Formula  Case  Theory  Remark  net charge of the gas-derived atoms at the transition state from Bader analysis [e]  Overall Bader (AIM) charge on the atoms of gas-phase origin with the products adsorbed on the surface [e]
α-cristobalite SiO$_{2}$(101) with 4.9 × 10¹⁴ OCH$_{3}$ cm⁻²  etch step (*O)3Si(OCH3) + HCl(g) → (*O)2SiCl(OCH3) + *OH (HCl breaking the Si-O back bond), 1.63 nm² cell  r2SCAN+rVV10  charges from the smooth valence density  -0.05  -0.08